First-principles data

Y5BSe4 in I4/m by r²SCAN => elastic constant C16 15.4 GPa
Sb1 Se3 V1 in Pnma by r2SCAN+rVV10 => elastic constant C44 21.6 GPa, elastic constant C55 17.0 GPa, elastic constant C66 42.1 GPa
B1 H4 Na1 O4 in P212121 by r²SCAN => elastic constant C11 48.5 GPa, elastic constant C12 24.0 GPa, elastic constant C13 25.9 GPa, elastic constant C22 57.7 GPa, elastic constant C23 30.4 GPa, elastic constant C33 91.7 GPa
ordered Ga0.7Al0.3 in P-1 by r²SCAN => elastic constant C45 -1.0 GPa, elastic constant C46 0.9 GPa, elastic constant C56 8.4 GPa
C20H40CoN4O12 in P-1 by r2SCAN+rVV10 => elastic constant C45 -0.4 GPa, elastic constant C46 -0.8 GPa, elastic constant C56 0.8 GPa
F6 In1 Pt1 in P-1 by r²SCAN => elastic constant C45 1.9 GPa, elastic constant C46 -0.9 GPa, elastic constant C56 16.5 GPa
Ge1 La2 O2 S3 in Pnma by r²SCAN => elastic constant C44 36.2 GPa, elastic constant C55 37.0 GPa, elastic constant C66 40.7 GPa
Lu1 O6 Y3 in C2 by r²SCAN => elastic constant C44 76.6 GPa, elastic constant C55 57.1 GPa, elastic constant C66 76.6 GPa, elastic constant C15 0.2 GPa, elastic constant C25 0.0 GPa, elastic constant C35 0.2 GPa
Ta3Sn in P4/mmm by r²SCAN => elastic constant C11 248 GPa, elastic constant C12 156 GPa, elastic constant C13 171 GPa, elastic constant C33 209 GPa, elastic constant C44 137 GPa, elastic constant C66 12.6 GPa
C2H4NaO6P in P2/c by r2SCAN+rVV10 => elastic constant C44 19.5 GPa, elastic constant C55 28.8 GPa, elastic constant C66 20.8 GPa, elastic constant C15 8.7 GPa, elastic constant C25 -1.3 GPa, elastic constant C35 13.8 GPa
C2 Ga2 Mo1 V3 in P3m1 by r²SCAN => elastic constant C11 343 GPa, elastic constant C12 84.4 GPa, elastic constant C13 143 GPa, elastic constant C33 318 GPa, elastic constant C44 153 GPa, elastic constant C14 0.4 GPa
Al8 Ca3 Pd3 in C2/m by r²SCAN => elastic constant C46 -6.7 GPa
P1 Sc5 Te5 in C2/m by r2SCAN+rVV10 => elastic constant C11 122 GPa, elastic constant C12 22.3 GPa, elastic constant C13 36.6 GPa, elastic constant C22 152 GPa, elastic constant C23 24.1 GPa, elastic constant C33 119 GPa
Ca2YAgSe4 in P2/m by r2SCAN+rVV10 => elastic constant C11 107 GPa, elastic constant C12 35.6 GPa, elastic constant C13 45.0 GPa, elastic constant C22 109 GPa, elastic constant C23 40.6 GPa, elastic constant C33 90.8 GPa
C18H10N4O4Zn in P-1 by r2SCAN+rVV10 => elastic constant C45 -5.1 GPa, elastic constant C46 -1.3 GPa, elastic constant C56 0.0 GPa
As1 Co1 K1 O4 in R-3 by r2SCAN+U => elastic constant C11 125 GPa, elastic constant C12 52.7 GPa, elastic constant C13 33.3 GPa, elastic constant C33 117 GPa, elastic constant C44 18.3 GPa, elastic constant C14 2.3 GPa